{"formula": "ZnO", "case": "Ag substitutional on Zn paired with a Na substitutional on Zn", "xc": "hybrid DFT (HSE06)", "net spin moment (charge 0) [μB]": 2, "net spin moment (charge -1) [μB]": 1, "net spin moment (charge -2) [μB]": 0}
{"formula": "BaCu2SnS4", "sg": "P3121", "case": "(0001) surface, ending in half a plane of Ba over S", "xc": "DFT (r2SCAN)", "surface energy [J/m²]": 0.5}